Within TASK, an O vacancy with added NH near the interface of amorphous SiO2 on amorphous InGaZnO4 (0.8 Å into the amorphous InGaZnO4 from interface 1) (remark: one site in one model; shallow levels aren't counted; includes a wider rearrangement of the stack) is found to have a stable charge with the Fermi level at the VBM of amorphous InGaZnO4 of 2 e and a stable charge with the Fermi level at the CBM of amorphous InGaZnO4 of 0.00 e.